Pm-3m KHgF3(110) on P42/nmc HfO2(100)
functional: r²SCAN+rVV10
interfacial work of separation: 1.83 J/m^2
shortest interfacial contact distance: 2.02 Å
interfacial dipole shift: 0.36 eV